At the LDA level, the (100) surface of CoGa3 in P42/mnm (6.3 Å film) shows a density of states within about 0.2 eV of the Fermi energy of 0.806 states/eV per atom. According to PBEsol, the NiCoFe (11-20) surface in P3m1 (6.1 Å thick) has a density of states within about 0.2 eV of the Fermi energy of 1.232 states/eV per atom, a degree of spin polarisation around EF of -70.33 % and a highest spin moment of any atom of 2.898 Bohr magnetons.